YPt3 (100)/TiSi2 (010) (Cmcm) interface | r2SCAN+rVV10 | work of separation W_sep 4.55 J/m2 | minimum interfacial distance 2.36 Å | Φ(YPt3) − Φ(TiSi2) 0.79 eV